1. Sr2Sc2Sb2S [I4/mmm, tetragonal]: r2SCAN+rVV10 inverse volume compressibility 53.9 GPa
2. Rb2OsO2Br4 [I4/mmm, tetragonal]: r2SCAN + spin-orbit coupling spin splitting of the valence band 0.00 meV, coefficient α of the SOC-induced valence-band spin splitting 0.00 eV Å, spin splitting of the conduction band 0.00 meV, coefficient α of the linear-in-k spin splitting in the conduction band 0.00 eV Å
3. Y2Fe2Rh2IrB4 [Fmmm, orthorhombic]: r2SCAN meta-GGA cell volume per atom 13 Å³/atom
4. Ag3Ga2AlSe6 [I-4, tetragonal]: r2SCAN meta-GGA electron DOS mass mde 0.13 mₑ, effective density of states in the conduction band at 300 K 1.2e+18 per cm³, ΔE to next CB 1.37 eV, effective hole mass 0.77 mₑ, hole DOS mass mdh 0.89 mₑ, NV (300 K) 2.1e+19 per cm³